Crystal	System	Method	Remark	Result
Bi_Ge or Bi_Si at the interface between Si and the Si0.75Ge0.25(001) substrate	1.66×10¹⁴ per cm²	r2SCAN	the alloy is an ordered stand-in	segregation energy (from the interior of Si0.75Ge0.25) -0.01 eV; segregation energy (from the interior of Si) -0.03 eV; partition energy (inside Si less inside Si0.75Ge0.25) 0.02 eV
MoTe2 on ZnPS3	-	HSE06 with r2SCAN's spin-orbit shift	-	calculated lower sheet's gap 3.430 eV; calculated upper sheet's gap 1.367 eV
Cmcm ZrGe2 (010) covered by I4/mmm MoSi2 (110)	-	r2SCAN+rVV10	-	work of separation 3.25 J/m²; shortest distance across 2.60 Å; contact potential 0.48 eV
Fmmm Rb2P3 (011) covered by P4/mmm TaRu (101)	-	r2SCAN+rVV10	this method failed a lab check: work of separation	work of separation 1.88 J/m²